With PBEsol, we obtain for the Si_O defect in pyrite-type tin(IV) oxide (Pa-3) (1 out of 16) a ΔE_sub of 5.3 eV.
With r2SCAN, we obtain for the (110) surface of Ta5Mn4Fe (P4/mmm) (4.3 Å film) (remark: doubtful) a spin polarization near EF of -36.91 %.
With r2SCAN, we obtain for a FeRhCo2(100) slab (I-4m2) (7.2 Å thick layer) a magnetization M of 2.0 μ_B/atom.
Calculations on the V_Zn^0 defect in K2ZnTe2 (C2/c) (30-atom supercell, referenced to the pure elements) with PBEsol yield a ΔEf of 2.6 eV.
With HSE06, we obtain for the Hf_Ti defect in dimagnesium titanate (P4122) (1 out of 4) a calculated max. energy gap near EF of 5.269 eV and a calculated gap between the highest occupied and lowest unoccupied levels of 5.269 eV.
With PBEsol, we obtain for TaV2Rh3Ni6 (C2/m) a bulk elastic modulus of 255 GPa.
Calculations on the Mn_Nb defect in A15 Nb3Si (1 out of 24) with LDA yield an electronic DOS in a window of about ±0.4 eV centered on the Fermi energy of 1.045 states/eV per atom.
With r2SCAN+SOC, we obtain for the (001) surface of IrBiTe (P213) (13.0 Å film) (remark: doubtful: it includes the strain energy of another functional's geometry) a γ_surf of 0.9 J m-2.
With PBEsol, we obtain for the (110) surface of ScHf4Rh5 (P4/mmm) (6.9 Å film) an electronic DOS in a window of about ±0.2 eV centered on the Fermi energy of 0.644 states/eV per atom.
Calculations on Ba6PtNi (P-31c) with PET-OMat-S (machine-learned potential) yield a lowest zone-centre optic mode frequency (negative when imaginary) of 22.65 cm^-1.
With r2SCAN, we obtain for a LuCo2Ge2(100) slab (I4/mmm) (5.8 Å thick layer) an average nearest-neighbor distance of 2.402 Å, a z_max − z_min of the slab's atomic positions of 4.141 Å and a closest atom–atom distance of 2.223 Å.
With optB86b-vdW, we obtain for the P_Se defect (3-fold site) in PbCdSe2 (R3m) (1 out of 14) a total magnetic moment per cell of 0.900 μB and a highest spin magnetic moment among all atomic sites of 0.215 μB.